DFT results

## hexagonal gallium nitride, Sc_Ga–N_i complex, charge 0, spin 1/2, about C1 symmetry, nucleus: Ga with 4 N at 1.91 to 1.96 Å, 4.39 Å from the atom with the most spin
r2SCAN on HSE06 geometries results
remark: the isotropic part lacks core polarization; in a test radical the isotropic part was over 25% off the all-electron value
isotropic ⁶⁹Ga hyperfine coupling a: 13.9 MHz
axial ⁶⁹Ga hyperfine coupling b (A∥ = a + 2b): 1.65 MHz

## monoclinic gallium oxide, Fe_Ga–Mg_Ga complex, charge 0, spin 2, on the Ga site with 6 O at a mean 2.00 Å and the Ga site with 6 O at a mean 2.00 Å, about C1 symmetry, nucleus: Ga with 4 O at 1.82 to 1.88 Å, 3.33 Å from the atom with the most spin
r2SCAN on HSE06 geometries results
remark: the isotropic part lacks core polarization; in a test radical the isotropic part was over 25% off the all-electron value
isotropic ⁶⁹Ga hyperfine coupling a: 9.93 MHz
axial ⁶⁹Ga hyperfine coupling b (A∥ = a + 2b): 1.15 MHz